Formula; Space group; Case; Theory; Surface energy [J m-2]
SrCuInS3; Cmcm; (130) surface; r²SCAN+rVV10; 0.59
monoclinic NaNbS₆(131) surface; Cc; -; r²SCAN+rVV10; 0.27
orthorhombic SrAg₂GeS₄(010) surface; I222; -; r²SCAN+rVV10; 0.49
orthorhombic MgTi₄N₅(010) surface; Immm; -; DFT (r2SCAN); 1.43
tetragonal ZnBe₄Se₅(312) surface; I-4; -; r²SCAN+rVV10; 0.67
tetragonal BaW₃ReN₅(001) surface; P4mm; -; r²SCAN+rVV10; 1.38
cubic Y₄Pd₃(411) surface; I-43d; -; DFT (r2SCAN); 1.18
hexagonal Zr₄InC₂(20-21) surface; P6₃/mmc; -; DFT (r2SCAN); 1.95